Calculated properties

1. SnPtS2Se2 (Pm), freestanding sheet, 3-layer: DFT (LDA) (remark: doubtful) electron effective mass m* 0.92 m₀
2. Sn (elemental tin), slab model of the (001) surface, approximately 9 Å thick, with Bi on the outermost Sn sites: DFT-r2SCAN DOS within ~0.2 eV of EF 0.518 states/eV per atom